gaseous CoCp(C2Me2)(CO) (name: (2-butyne)(carbonyl)(cyclopentadienyl)cobalt) was studied in ωB97X-D3(BJ), where its q_Hirshfeld(Co) equals 0.04 e, its q_Hirshfeld(Cp) equals -0.01 e, its Hirshfeld charge on the 2-butyne ligand equals 0.00 e and its Hirshfeld charge of the carbonyl ligand equals -0.03 e. An O atom (bonded to 1 Si at 1.64 Å, 1 Hf at 2.15 Å and 1 Zr at 2.21 Å; 3.0 Å from the defect's centre; 0.1 Å into the orthorhombic Hf0.5Zr0.5O2 from the interface) at an O vacancy with added F (charge +1; 0.7 Å into the orthorhombic Hf0.5Zr0.5O2 from the interface) in a stack of orthorhombic Hf0.5Zr0.5O2(100) on amorphous SiO2 was studied in r2SCAN ΔSCF on HSE06 geometries (remark: atoms' shifts narrowly missed their lab check; one small model of the interface; the alloy is an ordered stand-in), where its O 1s CLS vs. the same atom with the defect absent equals 0.35 eV.